Simulation summary

- Sc4Se4TeS (C2/m): r2SCAN+rVV10 average distance d_avg from Sc to the 6 nearest atoms 2.754 Å
- In4Ga2ScAlO12 (P1): DFT (r2SCAN) average distance d_avg from Sc to the 6 nearest atoms 2.139 Å